First-principles data

Task: estimate the MACE-MPA-0 (machine-learned potential) result for Mn₃Co₄Zn (R3̄m).
Answer: atomic volume 11.8 Å3/atom

Q: What does GW (G0W0 from PBEsol) give for H₄PF (P4̄3m)?
A: The theoretical E_g is 7.35 eV.

Q: What does GGA-PBEsol give for Li₂Ga₂Se₃Te (C2)?
A: The theoretical minimum direct band gap is 1.956 eV.

Task: estimate the PET-OMat-S (machine-learned potential) result for Cd₅S₂Se₃ (R3m) ((0001)-plane biaxial strain: -0.5%).
Answer: atomic volume 28.2 Å3/atom